First-principles data

crystal; symmetry; system; method; result
orthorhombic Si6C5Ge; C222; -; r²SCAN+SOC; "theoretical widest gap in the density of states around E_F 0.431 eV; theoretical energy gap between occupied and unoccupied states 0.431 eV"
Cu2SnTe3; Imm2; (010) surface, 12.9 Å film; LDA; work function 4.75 eV